DFT results

1. GaN, (Mg_{Ga} + Fe_{Ga}) complex, charge 0, spin 2, about Cs symmetry, nucleus: Ga with 4 N at 1.91 to 1.98 Å, 3.21 Å from the atom with the most spin, mean of 2 alike: PBEsol on HSE06 geometries (remark: the isotropic part lacks core polarization) isotropic ⁶⁹Ga hyperfine coupling a 12.0 MHz, axial ⁶⁹Ga hyperfine coupling b (A∥ = a + 2b) 1.30 MHz